DFT results

Hf2Te3S3 [Pm] | PBE+D3(BJ) | lattice constant a: 5.353 Å | lattice constant b: 3.700 Å | lattice constant c: 9.619 Å | density: 7.316 g/cm³ | mean distance to the nearest neighbour: 2.615 Å | β of the conventional cell: 95.08 °
CuPt-type InGaP2, neutral P vacancy (next to 1 Ga and 3 In), 28-atom cell | GGA-PBEsol | mean outward shift of the defect site's first shell of neighbours: -0.229 Å | largest shift of a host atom: 0.458 Å